Computed values

| Formula | Case | Theory | Remark | Δε_soft/ε_ion along c |
|---|---|---|---|---|
| Ba/Ta co-substituted anatase TiO2 with 1 Ba and 2 Ta on the Ti sublattice per 16 f.u. | most stable arrangement identified, P1 cell fully relaxed at 0 GPa, ideal anatase axis convention with a ≤ b | r²SCAN+rVV10 | this method missed its lab check; the cell is polar, so this may be a frozen ferroelectric's response | 0.12 |